First-principles data

formula & symmetry & method & calculated E_gap [eV] \\
\hline
monoclinic Ni3(PO4)(P2O7) & P21/c, monoclinic & hybrid DFT (HSE06) & 1.0 \\
monoclinic Cr(BF4)2 & C2/c, monoclinic & hybrid DFT (HSE06) & 4.3 \\
RbNaCeS3 & P21/m & hybrid DFT (HSE06) & 2.2 \\
tetragonal La6NiAg & I4/mmm, tetragonal & DFT (r2SCAN) & 0.0 \\
triclinic C14H14CuN8O12 & P-1, triclinic & hybrid DFT (HSE06) & 3.4 \\
triclinic CsCeSn2Br8 & P-1, triclinic & hybrid DFT (HSE06) & 3.7 \\
tetragonal Li2VF6 & P42/mnm, tetragonal & hybrid DFT (HSE06) & 3.5 \\
orthorhombic Hg2P3Br & Pbcn, orthorhombic & hybrid DFT (HSE06) & 1.6 \\
orthorhombic CsIn2Br3 & Pmc21, orthorhombic & hybrid DFT (HSE06) & 1.9 \\
monoclinic CaYAgSe3 & P21/m, monoclinic & DFT (r2SCAN) & 1.1 \\
orthorhombic Y6SbS4 & Cmcm, orthorhombic & hybrid DFT (HSE06) & 0.0 \\
tetragonal YFeRhSi2 & I-4m2, tetragonal & hybrid DFT (HSE06) & 0.0 \\
triclinic C18H20N4NiO6 & P-1, triclinic & hybrid DFT (HSE06) & 4.5 \\
triclinic C8H14N4O4 & P-1, triclinic & hybrid DFT (HSE06) & 3.9 \\
tetragonal YFe4Sb2 & P42/mnm, tetragonal & DFT (r2SCAN) & 0.0 \\
tetragonal MnFe2F6 & P42/mnm, tetragonal & hybrid DFT (HSE06) & 3.6 \\
rhombohedral Ta2Ru3Si2 & R3m, rhombohedral & hybrid DFT (HSE06) & 0.9 \\
monoclinic AgSb2S4 & C2/c, monoclinic & DFT (r2SCAN) & 0.0 \\
12H-Na2Ba6Cr2Ru2O17 & - & hybrid DFT (HSE06) & 2.3 \\
orthorhombic V12WAl3 & Pmmm, orthorhombic & DFT (r2SCAN) & 0.0 \\
Na6AgCl8 & Fm-3m & DFT (r2SCAN) & 0.0 \\
triclinic Ba2Ru7O18 & P-1, triclinic & hybrid DFT (HSE06) & 1.1 \\
monoclinic AgCrF5 & C2/m, monoclinic & hybrid DFT (HSE06) & 2.1 \\
Na3Pu2VSe6 & C2/m & hybrid DFT (HSE06) & 0.8 \\